Calculated properties

At the r2SCAN level, Na4LiH5 [I4/mmm] shows a direction-averaged hole mass m_h (harmonic mean) of 0.851 m0, a polycrystalline shear modulus in the Voigt-Reuss-Hill approximation of 23.26 GPa, an E_VRH of 53.60 GPa, a C11 of 58.14 GPa and a C12 of 6.23 GPa.
According to r²SCAN+D3(BJ), WMoS4 [No. 8] (-2.4% (100) biaxial strain) has a direction-averaged hole mass m_h (harmonic mean) of 0.805 m0, a strain-induced change in total energy of 20.68 meV/atom and an average in-plane normal stress (+ tensile, − compressive) of -7.851 GPa.
At the mBJ level, GaBNP [No. 187] shows a direction-averaged hole mass m_h (harmonic mean) of 0.357 m0.
At the PBEsol level, TiO2 (titanium(IV) oxide) [No. 181] (remark: doubtful) shows a direction-averaged hole mass m_h (harmonic mean) of 1.656 m0. When TiO2 (anatase, I41/amd) is measured, the hole mass is 0.8 m_e.
According to PBEsol, La2Mn2O7 [Fd-3m] (on the lattice of Y2Mn2O7) has a direction-averaged hole mass m_h (harmonic mean) of 2.160 m0, a polycrystalline shear modulus in the Voigt-Reuss-Hill approximation of 99.78 GPa, an E_VRH of 268.6 GPa, a C11 of 388.9 GPa, a C12 of 240.7 GPa and a C44 of 121.8 GPa.
According to RPBE, pyrochlore-type lanthanum zirconium oxide (+4.5% uniaxial deformation along [001]) has a direction-averaged hole mass m_h (harmonic mean) of 0.821 m0.
According to PBE, Cd2SSe [No. 160] ((0001) biaxial strain, ε_∥ = +1.5%, ε_⊥ = 0) has a direction-averaged hole mass m_h (harmonic mean) of 0.218 m0, a strain-induced change in total energy of 3.538 meV/atom and an average in-plane normal stress (+ tensile, − compressive) of 1.585 GPa.
According to PBEsol, CsCNS [Pnma] has a direction-averaged hole mass m_h (harmonic mean) of 4.346 m0.
At the PBEsol level, In3Al3PAs5 [No. 8] (-4.5% axial strain along [001] at fixed cross-section) shows a direction-averaged hole mass m_h (harmonic mean) of 0.162 m0, a strain-induced change in total energy of 19.74 meV/atom and a longitudinal stress in uniaxial tension (+) or compression (−) of -5.781 GPa.
At the WC level, CsO (caesium peroxide) [No. 71] (+3% uniaxial deformation along [001]) shows a direction-averaged hole mass m_h (harmonic mean) of 1.545 m0.
According to mBJ, Mg3Y2As4 [P-43m] (+1.5% biaxial strain in the (001) plane) has a direction-averaged hole mass m_h (harmonic mean) of 0.607 m0.
At the LDA level, LaScAl2O6 [P4/mmm] (on the lattice of LaYAl2O6) (remark: doubtful) shows a direction-averaged hole mass m_h (harmonic mean) of 0.834 m0.
According to LDA, Cu2ScGaO4 [No. 164] (remark: doubtful) has a direction-averaged hole mass m_h (harmonic mean) of 1.428 m0.
At the r2SCAN level, Ca3PbF8 [No. 123] (under +3.6% shear between [110] and [001]) shows a direction-averaged hole mass m_h (harmonic mean) of 3.112 m0, a strain-induced change in total energy of 1.806 meV/atom and a shear stress of 1.123 GPa.
According to PBEsol, CsCu2I3 [No. 63] has a direction-averaged hole mass m_h (harmonic mean) of 1.123 m0.
According to LDA, AlNbO4 (aluminum orthoniobate) [No. 44] (remark: doubtful) has a direction-averaged hole mass m_h (harmonic mean) of 1.642 m0.
According to PBE+D3(BJ), Al3P2As [No. 44] has a direction-averaged hole mass m_h (harmonic mean) of 0.360 m0.
At the GLLB-SC level, InGaN2 [No. 8] (-1.6% uniaxial deformation along [100]) shows a direction-averaged hole mass m_h (harmonic mean) of 0.248 m0.
At the PBEsol level, BaAl2SnO6 [No. 155] (remark: doubtful: the gap is so narrow that the bands may be inverted) shows a direction-averaged hole mass m_h (harmonic mean) of 1.158 m0.
At the PBE+D3(BJ) level, WMo3S8 [No. 44] (+1.5% (010) biaxial strain) shows a direction-averaged hole mass m_h (harmonic mean) of 0.639 m0, a strain-induced change in total energy of 6.447 meV/atom and an average in-plane normal stress (+ tensile, − compressive) of 4.090 GPa.
At the PBE+rVV10L level, NbF5 (niobium(V) fluoride) [No. 87] (remark: doubtful) shows a direction-averaged hole mass m_h (harmonic mean) of 8.255 m0.
At the PBEsol level, tetragonal tungstic oxide [No. 129] (+1.5% uniaxial deformation along [001]) (remark: doubtful) shows a direction-averaged hole mass m_h (harmonic mean) of 1.637 m0.
According to PBEsol, InAl5N6 [No. 156] has a direction-averaged hole mass m_h (harmonic mean) of 0.778 m0.
According to LDA, TlGeI3 [No. 160] (+1.6% uniaxial deformation along [0001]) has a direction-averaged hole mass m_h (harmonic mean) of 0.283 m0.
At the r2SCAN level, GaAl2B2As5 [No. 44] (-1% uniaxial deformation along [100]) shows a direction-averaged hole mass m_h (harmonic mean) of 0.245 m0, a strain-induced change in total energy of 0.960 meV/atom and a longitudinal stress in uniaxial tension (+) or compression (−) of -1.647 GPa.
According to SCAN, In2GeSiO7 [No. 8] (-1.5% (001) biaxial strain) (remark: doubtful) has a direction-averaged hole mass m_h (harmonic mean) of 1.999 m0.
According to optB88-vdW, In2GaAl3P6 [No. 115] ((110) biaxial strain, ε_∥ = -3%, ε_⊥ = 0) has a direction-averaged hole mass m_h (harmonic mean) of 0.280 m0.
At the PBE level, Mg2TiGeO6 [No. 146] (-0.8% (10-10) biaxial strain) shows a direction-averaged hole mass m_h (harmonic mean) of 1.647 m0, a strain-induced change in total energy of 1.296 meV/atom and an average in-plane normal stress (+ tensile, − compressive) of -2.435 GPa.
According to r2SCAN, InGaAl2O6 [R3] has a direction-averaged hole mass m_h (harmonic mean) of 1.880 m0.
According to PBEsol, GeSiO4 [No. 82] (-1.2% (110) biaxial strain) (remark: doubtful) has a direction-averaged hole mass m_h (harmonic mean) of 4.218 m0.
At the PBEsol+D3 level, BaCO3 (barium carbonate) [No. 62] shows a direction-averaged hole mass m_h (harmonic mean) of 2.286 m0.
According to r²SCAN+rVV10, Mo3WTe8 [No. 44] (remark: doubtful) has a direction-averaged hole mass m_h (harmonic mean) of 1.359 m0.